{"compound": "α-cristobalite SiO2(101) with 4.9 NH2 per nm²", "system": "etch step (*O)3Si(NH2) + HCl(g) → (*O)3SiCl + NH3(g) (HCl replacing NH2), 1.63 nm² cell", "method": "HSE06-D3(BJ)//r2SCAN+rVV10 with a ωB97M-V cluster correction", "remark": "not checked against measurements; a proton is already shared or passed in the adsorbed state; the surface is metastable, as it has a lower form", "adsorption energy E_ads before reaction (negative = exothermic) [eV]": -0.63}
{"compound": "O-covered W(110) (0.50 ML, threefold sites, 2×1)", "system": "C atom (in C2H6N; bonded to 3 H and N; one of 2 alike) of the adsorbed product of the step SiMe3(NMe2) → SiMe3* + NMe2*, coverage 0.88 per nm²", "method": "RPBE ΔSCF on r2SCAN+rVV10 geometries", "remark": "its lab check passed, but had no case like this; the product may have lower forms", "EB(C 1s) (EF = 0, calibrated to one experimental line) [eV]": 285.21}